Calculations on Nb substituting for Sn (next to 2 S and 4 Te) in TiSn3S4Te4 (C2) (1 in 6) with hybrid DFT (HSE06) yield a ΔE_sub of -1.71 eV. With PET-OMAD-S+D3(BJ) (machine-learned potential), we obtain for Bi substituting for Se (site 5 of 5) in Ga5Al3Te3Se5 (P3m1) (1 in 15) a ΔE_sub of 1.65 eV. Calculations on Li incorporated on the Mg sublattice in Mg₂RuH₄ (Cmcm) (1 out of 16) with rev-vdW-DF2 (remark: doubtful: it includes the strain energy of another functional's geometry) yield a ΔE_sub of 0.73 eV. With LAK, we obtain for Rh incorporated on the Al sublattice in WAlO₄ (C2/m) (1 out of 6) (remark: doubtful: it includes the strain energy of another functional's geometry) a ΔE_sub of 5.66 eV. Calculations on Al incorporated on the Ge sublattice (site 2 of 2) in V₁₂SnGe₃ (Pmmm) (1 out of 6) with hybrid DFT (HSE06) (remark: doubtful: the cell isn't fully relaxed) yield a ΔE_sub of 0.91 eV. Calculations on In incorporated on the Ga sublattice in Ag₂Ga₂SSe₃ (C2) (1 out of 8) with r2SCAN+rVV10 (remark: doubtful: it includes the strain energy of another functional's geometry) yield a ΔE_sub of 0.16 eV. Calculations on As incorporated on the Sb sublattice in YGa₂Sb (P4/mmm) (1 out of 8) with hybrid DFT (HSE06) yield a ΔE_sub of -0.10 eV. Calculations on Rh incorporated on the Ir sublattice (site 1 of 2) in NbWIr₃Co₃ (Amm2) (1 out of 12) with DFT (r2SCAN) yield a ΔE_sub of 0.15 eV.